DFT results

At the DFT (PBE) level, baddeleyite (zirconium(IV) oxide) shows a smallest interatomic separation of 2.052 angstrom.
According to DFT (PBEsol), Bi2Sn2Ni3 (space group No. 12) has a smallest interatomic separation of 2.597 angstrom.